First-principles data

| compound | symmetry | case | functional | calculated band gap [eV] | lab value |
|---|---|---|---|---|---|
| orthorhombic RaAlInTe<sub>4</sub> | No. 23 | uniaxial [100] strain of +1.2% | LMBJ | 1.84 | - |
| orthorhombic-I zirconia | No. 61 | - | vdW-DF-cx | 3.75 | ZrO2 (phase not stated): band gap 5.8 eV (indirect) |
| orthorhombic Hf<sub>2</sub>TaN<sub>3</sub> | No. 71 | - | rev-vdW-DF2 | 0.00 | - |
| trigonal indium sulfide bromide | No. 156 | - | HSE06+D3(BJ) | 3.28 | - |